Computed values

At the scalar-relativistic LDA level, a two-atom system of uncharged Pd and La in free space (lowest-energy electronic solution found, vs. two non-interacting atoms) (remark: not checked against measurements) shows an energy relative to the separated atoms at R = 0.35 Å of 9380.6 eV, an energy relative to the separated atoms at R = 0.4 Å of 6518.5 eV, an energy relative to the separated atoms at R = 0.45 Å of 4692.2 eV, an energy relative to the separated atoms at R = 0.5 Å of 3450.8 eV, an energy relative to the separated atoms at R = 0.6 Å of 1916.7 eV and an energy relative to the separated atoms at R = 0.7 Å of 1105.8 eV.
At the scalar-relativistic Hartree-Fock level, a two-atom system of uncharged Mg and Ca in free space (lowest-energy electronic solution found, vs. two non-interacting atoms) (remark: not checked against measurements) shows an energy relative to the separated atoms at R = 0.4 Å of 1128.8 eV, an energy relative to the separated atoms at R = 0.45 Å of 816.8 eV, an energy relative to the separated atoms at R = 0.5 Å of 600.9 eV, an energy relative to the separated atoms at R = 0.6 Å of 348.2 eV, an energy relative to the separated atoms at R = 0.7 Å of 220.2 eV and an energy relative to the separated atoms at R = 0.8 Å of 150.0 eV.
At the scalar-relativistic PBE0 level, an isolated pair of neutral O and Hf atoms (lowest electronic state found, relative to the separate atoms) (remark: not checked against measurements) shows an energy relative to the separated atoms at R = 0.2 Å of 9075.2 eV, an energy relative to the separated atoms at R = 0.25 Å of 5534.8 eV, an energy relative to the separated atoms at R = 0.3 Å of 3591.5 eV, an energy relative to the separated atoms at R = 0.35 Å of 2399.0 eV, an energy relative to the separated atoms at R = 0.4 Å of 1646.7 eV and an energy relative to the separated atoms at R = 0.45 Å of 1163.7 eV.
According to scalar-relativistic ωB97M-V, a two-atom system of uncharged Mo and Tl in free space (lowest-energy electronic solution found, vs. two non-interacting atoms) (remark: not checked against measurements) has an energy relative to the separated atoms at R = 0.4 Å of 7771.6 eV, an energy relative to the separated atoms at R = 0.45 Å of 5423.6 eV, an energy relative to the separated atoms at R = 0.5 Å of 3879.2 eV, an energy relative to the separated atoms at R = 0.6 Å of 2137.9 eV, an energy relative to the separated atoms at R = 0.7 Å of 1248.2 eV and an energy relative to the separated atoms at R = 0.8 Å of 742.0 eV.
At the scalar-relativistic r2SCAN level, a two-atom system of uncharged Pb and Bi in free space (lowest-energy electronic solution found, vs. two non-interacting atoms) (remark: not checked against measurements; lacks spin-orbit coupling, which matters here) shows an energy relative to the separated atoms at R = 1.2 Å of 188.1 eV, an energy relative to the separated atoms at R = 1.3 Å of 122.3 eV, an energy relative to the separated atoms at R = 1.4 Å of 80.01 eV, an energy relative to the separated atoms at R = 1.5 Å of 52.46 eV, an energy relative to the separated atoms at R = 1.6 Å of 34.27 eV and an energy relative to the separated atoms at R = 1.8 Å of 13.98 eV.
At the scalar-relativistic PBE0 level, an isolated Si⁰–Si⁰ atom pair (lowest-energy electronic solution found, vs. two non-interacting atoms) (remark: not checked against measurements) shows an energy relative to the separated atoms at R = 0.4 Å of 955.9 eV, an energy relative to the separated atoms at R = 0.45 Å of 741.0 eV, an energy relative to the separated atoms at R = 0.5 Å of 551.3 eV, an energy relative to the separated atoms at R = 0.6 Å of 309.8 eV, an energy relative to the separated atoms at R = 0.7 Å of 184.3 eV and an energy relative to the separated atoms at R = 0.8 Å of 115.8 eV.
According to scalar-relativistic LDA, a two-atom system of uncharged Na and Lu in free space (lowest-energy electronic solution found, vs. two non-interacting atoms) (remark: not checked against measurements) has an energy relative to the separated atoms at R = 2 Å of 2.326 eV, an energy relative to the separated atoms at R = 2.2 Å of 1.209 eV, an energy relative to the separated atoms at R = 2.4 Å of 0.591 eV, an energy relative to the separated atoms at R = 2.6 Å of 0.054 eV, an energy relative to the separated atoms at R = 2.8 Å of -0.274 eV and an energy relative to the separated atoms at R = 3 Å of -0.505 eV.
At the scalar-relativistic r2SCAN level, a two-atom system of uncharged Cu and Hg in free space (lowest-energy electronic solution found, vs. two non-interacting atoms) (remark: not checked against measurements) shows an energy relative to the separated atoms at R = 0.35 Å of 8123.1 eV, an energy relative to the separated atoms at R = 0.4 Å of 5543.7 eV, an energy relative to the separated atoms at R = 0.45 Å of 3914.5 eV, an energy relative to the separated atoms at R = 0.5 Å of 2818.2 eV, an energy relative to the separated atoms at R = 0.6 Å of 1485.9 eV and an energy relative to the separated atoms at R = 0.7 Å of 820.9 eV.
According to scalar-relativistic PBE0, a two-atom system of uncharged Y and I in free space (lowest-energy electronic solution found, vs. two non-interacting atoms) (remark: not checked against measurements) has an energy relative to the separated atoms at R = 1.4 Å of 60.38 eV, an energy relative to the separated atoms at R = 1.5 Å of 42.43 eV, an energy relative to the separated atoms at R = 1.6 Å of 29.12 eV, an energy relative to the separated atoms at R = 1.8 Å of 12.00 eV, an energy relative to the separated atoms at R = 2 Å of 3.331 eV and an energy relative to the separated atoms at R = 2.2 Å of -0.979 eV.
At the scalar-relativistic r2SCAN level, a two-atom system of uncharged S and Nb in free space (lowest-energy electronic solution found, vs. two non-interacting atoms) (remark: not checked against measurements) shows an energy relative to the separated atoms at R = 0.5 Å of 1226.6 eV, an energy relative to the separated atoms at R = 0.6 Å of 702.2 eV, an energy relative to the separated atoms at R = 0.7 Å of 435.0 eV, an energy relative to the separated atoms at R = 0.8 Å of 278.7 eV, an energy relative to the separated atoms at R = 0.9 Å of 178.5 eV and an energy relative to the separated atoms at R = 1 Å of 113.2 eV.
According to scalar-relativistic ωB97M-V, a two-atom system of uncharged Ar and Cr in free space (lowest-energy electronic solution found, vs. two non-interacting atoms) (remark: not checked against measurements) has an energy relative to the separated atoms at R = 1.8 Å of 3.535 eV, an energy relative to the separated atoms at R = 2 Å of 1.761 eV, an energy relative to the separated atoms at R = 2.2 Å of 0.936 eV, an energy relative to the separated atoms at R = 2.4 Å of 0.515 eV, an energy relative to the separated atoms at R = 2.6 Å of 0.311 eV and an energy relative to the separated atoms at R = 2.8 Å of 0.204 eV.
At the scalar-relativistic PBE0 level, a two-atom system of uncharged Be and As in free space (lowest-energy electronic solution found, vs. two non-interacting atoms) (remark: not checked against measurements) shows an energy relative to the separated atoms at R = 0.35 Å of 773.6 eV, an energy relative to the separated atoms at R = 0.4 Å of 566.0 eV, an energy relative to the separated atoms at R = 0.45 Å of 418.3 eV, an energy relative to the separated atoms at R = 0.5 Å of 309.9 eV, an energy relative to the separated atoms at R = 0.6 Å of 174.4 eV and an energy relative to the separated atoms at R = 0.7 Å of 103.6 eV.
According to scalar-relativistic CCSD(T), an isolated pair of neutral N and La atoms (lowest electronic state found, relative to the separate atoms) (remark: not checked against measurements) has an energy relative to the separated atoms at R = 0.5 Å of 779.7 eV, an energy relative to the separated atoms at R = 0.6 Å of 443.6 eV, an energy relative to the separated atoms at R = 0.7 Å of 269.3 eV, an energy relative to the separated atoms at R = 0.8 Å of 168.0 eV, an energy relative to the separated atoms at R = 0.9 Å of 102.5 eV and an energy relative to the separated atoms at R = 1 Å of 59.62 eV.
According to scalar-relativistic CCSD(T), a two-atom system of uncharged As and Xe in free space (lowest-energy electronic solution found, vs. two non-interacting atoms) (remark: not checked against measurements) has an energy relative to the separated atoms at R = 3.75 Å of 0.028 eV.
According to scalar-relativistic Hartree-Fock, an isolated pair of neutral N and Hf atoms (lowest electronic state found, relative to the separate atoms) (remark: not checked against measurements; lacks spin-orbit coupling, which matters here) has an energy relative to the separated atoms at R = 0.8 Å of 134.6 eV, an energy relative to the separated atoms at R = 0.9 Å of 77.14 eV, an energy relative to the separated atoms at R = 1 Å of 44.02 eV, an energy relative to the separated atoms at R = 1.1 Å of 24.68 eV, an energy relative to the separated atoms at R = 1.2 Å of 13.18 eV and an energy relative to the separated atoms at R = 1.3 Å of 6.286 eV.
At the scalar-relativistic CCSD(T) level, a two-atom system of uncharged Cs and Au in free space (lowest-energy electronic solution found, vs. two non-interacting atoms) (remark: not checked against measurements) shows an energy relative to the separated atoms at R = 1.1 Å of 229.8 eV, an energy relative to the separated atoms at R = 1.2 Å of 147.3 eV, an energy relative to the separated atoms at R = 1.3 Å of 95.38 eV, an energy relative to the separated atoms at R = 1.4 Å of 62.20 eV, an energy relative to the separated atoms at R = 1.5 Å of 40.64 eV and an energy relative to the separated atoms at R = 1.6 Å of 26.43 eV.
According to scalar-relativistic ωB97M-V, an isolated pair of neutral As and Tl atoms (lowest electronic state found, relative to the separate atoms) (remark: not checked against measurements) has an energy relative to the separated atoms at R = 0.8 Å of 589.0 eV, an energy relative to the separated atoms at R = 0.9 Å of 361.7 eV and an energy relative to the separated atoms at R = 1 Å of 223.5 eV.
At the scalar-relativistic PBE0 level, a two-atom system of uncharged I and Xe in free space (lowest-energy electronic solution found, vs. two non-interacting atoms) (remark: not checked against measurements) shows an energy relative to the separated atoms at R = 0.8 Å of 814.2 eV, an energy relative to the separated atoms at R = 0.9 Å of 526.4 eV, an energy relative to the separated atoms at R = 1 Å of 345.9 eV, an energy relative to the separated atoms at R = 1.1 Å of 234.2 eV, an energy relative to the separated atoms at R = 1.2 Å of 162.9 eV and an energy relative to the separated atoms at R = 1.3 Å of 115.5 eV.
At the scalar-relativistic PBE0 level, a two-atom system of uncharged Ne and In in free space (lowest-energy electronic solution found, vs. two non-interacting atoms) (remark: not checked against measurements) shows an energy relative to the separated atoms at R = 1.1 Å of 55.92 eV, an energy relative to the separated atoms at R = 1.2 Å of 35.33 eV, an energy relative to the separated atoms at R = 1.3 Å of 22.46 eV, an energy relative to the separated atoms at R = 1.4 Å of 14.44 eV, an energy relative to the separated atoms at R = 1.5 Å of 9.414 eV and an energy relative to the separated atoms at R = 1.6 Å of 6.237 eV.
At the scalar-relativistic PBE0 level, a two-atom system of uncharged Rh and Ba in free space (lowest-energy electronic solution found, vs. two non-interacting atoms) (remark: not checked against measurements) shows an energy relative to the separated atoms at R = 0.8 Å of 678.8 eV, an energy relative to the separated atoms at R = 0.9 Å of 428.1 eV, an energy relative to the separated atoms at R = 1 Å of 266.2 eV, an energy relative to the separated atoms at R = 1.1 Å of 164.3 eV, an energy relative to the separated atoms at R = 1.2 Å of 100.8 eV and an energy relative to the separated atoms at R = 1.3 Å of 61.41 eV.
At the scalar-relativistic r2SCAN level, an isolated pair of neutral Li and Ga atoms (lowest electronic state found, relative to the separate atoms) (remark: not checked against measurements) shows an energy relative to the separated atoms at R = 0.07 Å of 11313.7 eV, an energy relative to the separated atoms at R = 0.1 Å of 6625.2 eV, an energy relative to the separated atoms at R = 0.125 Å of 4621.0 eV, an energy relative to the separated atoms at R = 0.15 Å of 3366.0 eV, an energy relative to the separated atoms at R = 0.2 Å of 1924.1 eV and an energy relative to the separated atoms at R = 0.25 Å of 1180.9 eV.
According to scalar-relativistic r2SCAN, a two-atom system of uncharged Sr and Tl in free space (lowest-energy electronic solution found, vs. two non-interacting atoms) (remark: not checked against measurements) has an energy relative to the separated atoms at R = 0.35 Å of 10437.1 eV, an energy relative to the separated atoms at R = 0.4 Å of 7202.1 eV, an energy relative to the separated atoms at R = 0.45 Å of 5058.4 eV, an energy relative to the separated atoms at R = 0.5 Å of 3604.9 eV, an energy relative to the separated atoms at R = 0.6 Å of 1969.5 eV and an energy relative to the separated atoms at R = 0.7 Å of 1159.0 eV.
At the scalar-relativistic CCSD(T) level, a two-atom system of uncharged Mo and Sb in free space (lowest-energy electronic solution found, vs. two non-interacting atoms) (remark: not checked against measurements) shows an energy relative to the separated atoms at R = 0.8 Å of 609.5 eV, an energy relative to the separated atoms at R = 0.9 Å of 380.3 eV, an energy relative to the separated atoms at R = 1 Å of 247.7 eV, an energy relative to the separated atoms at R = 1.1 Å of 164.9 eV, an energy relative to the separated atoms at R = 1.2 Å of 110.6 eV and an energy relative to the separated atoms at R = 1.3 Å of 74.37 eV.
According to scalar-relativistic r2SCAN, a two-atom system of uncharged O and K in free space (lowest-energy electronic solution found, vs. two non-interacting atoms) (remark: not checked against measurements) has an energy relative to the separated atoms at R = 0.1 Å of 11203.5 eV, an energy relative to the separated atoms at R = 0.125 Å of 7867.0 eV, an energy relative to the separated atoms at R = 0.15 Å of 5805.0 eV, an energy relative to the separated atoms at R = 0.2 Å of 3429.2 eV, an energy relative to the separated atoms at R = 0.25 Å of 2158.5 eV and an energy relative to the separated atoms at R = 0.3 Å of 1431.5 eV.
According to scalar-relativistic MP2, a two-atom system of uncharged H and Al in free space (lowest-energy electronic solution found, vs. two non-interacting atoms) (remark: not checked against measurements) has an energy relative to the separated atoms at R = 0.05 Å of 2741.2 eV, an energy relative to the separated atoms at R = 0.07 Å of 1769.0 eV, an energy relative to the separated atoms at R = 0.1 Å of 1072.5 eV, an energy relative to the separated atoms at R = 0.125 Å of 762.1 eV, an energy relative to the separated atoms at R = 0.15 Å of 564.0 eV and an energy relative to the separated atoms at R = 0.2 Å of 335.4 eV.
At the scalar-relativistic CCSD(T) level, an isolated pair of neutral V and Pb atoms (lowest electronic state found, relative to the separate atoms) (remark: not checked against measurements; lacks spin-orbit coupling, which matters here; less sure, as one determinant describes the pair poorly) shows an energy relative to the separated atoms at R = 1.6 Å of 16.59 eV.
According to scalar-relativistic r2SCAN, a two-atom system of uncharged Sc and Zn in free space (lowest-energy electronic solution found, vs. two non-interacting atoms) (remark: not checked against measurements) has an energy relative to the separated atoms at R = 0.5 Å of 1132.7 eV, an energy relative to the separated atoms at R = 0.6 Å of 595.3 eV, an energy relative to the separated atoms at R = 0.7 Å of 339.4 eV, an energy relative to the separated atoms at R = 0.8 Å of 207.7 eV, an energy relative to the separated atoms at R = 0.9 Å of 132.4 eV and an energy relative to the separated atoms at R = 1 Å of 85.68 eV.
According to scalar-relativistic MP2, a two-atom system of uncharged H and Cl in free space (lowest-energy electronic solution found, vs. two non-interacting atoms) (remark: not checked against measurements) has an energy relative to the separated atoms at R = 0.05 Å of 3523.2 eV, an energy relative to the separated atoms at R = 0.07 Å of 2260.0 eV, an energy relative to the separated atoms at R = 0.1 Å of 1353.6 eV, an energy relative to the separated atoms at R = 0.125 Å of 954.8 eV, an energy relative to the separated atoms at R = 0.15 Å of 705.8 eV and an energy relative to the separated atoms at R = 0.2 Å of 427.4 eV.
According to scalar-relativistic PBE0, a two-atom system of uncharged Sc and Cu in free space (lowest-energy electronic solution found, vs. two non-interacting atoms) (remark: not checked against measurements) has an energy relative to the separated atoms at R = 1.8 Å of 1.122 eV, an energy relative to the separated atoms at R = 2 Å of -0.375 eV and an energy relative to the separated atoms at R = 2.2 Å of -1.155 eV.
At the scalar-relativistic PBE0 level, a two-atom system of uncharged H and In in free space (lowest-energy electronic solution found, vs. two non-interacting atoms) (remark: not checked against measurements) shows an energy relative to the separated atoms at R = 0.25 Å of 647.2 eV, an energy relative to the separated atoms at R = 0.3 Å of 440.0 eV, an energy relative to the separated atoms at R = 0.35 Å of 305.4 eV, an energy relative to the separated atoms at R = 0.4 Å of 215.7 eV, an energy relative to the separated atoms at R = 0.45 Å of 155.1 eV and an energy relative to the separated atoms at R = 0.5 Å of 113.7 eV.
According to scalar-relativistic ωB97M-V, a two-atom system of uncharged Ar and Sn in free space (lowest-energy electronic solution found, vs. two non-interacting atoms) (remark: not checked against measurements) has an energy relative to the separated atoms at R = 0.25 Å of 9395.9 eV, an energy relative to the separated atoms at R = 0.3 Å of 6274.8 eV, an energy relative to the separated atoms at R = 0.35 Å of 4250.2 eV, an energy relative to the separated atoms at R = 0.4 Å of 2985.4 eV, an energy relative to the separated atoms at R = 0.45 Å of 2169.2 eV and an energy relative to the separated atoms at R = 0.5 Å of 1621.3 eV.
At the scalar-relativistic PBE0 level, a two-atom system of uncharged He and Cd in free space (lowest-energy electronic solution found, vs. two non-interacting atoms) (remark: not checked against measurements) shows an energy relative to the separated atoms at R = 1.3 Å of 6.909 eV, an energy relative to the separated atoms at R = 1.4 Å of 4.897 eV, an energy relative to the separated atoms at R = 1.5 Å of 3.544 eV, an energy relative to the separated atoms at R = 1.6 Å of 2.611 eV, an energy relative to the separated atoms at R = 1.8 Å of 1.476 eV and an energy relative to the separated atoms at R = 2 Å of 0.860 eV.